Calculated properties

[GGA-PBEsol] Ru (P6₃/mmc), hop of a single Zr impurity into an adjacent Ru vacancy, 2.7 Å jump with fractional vector 1, 1, 0 (remark: not checked against measurements): migration barrier = 0.90 eV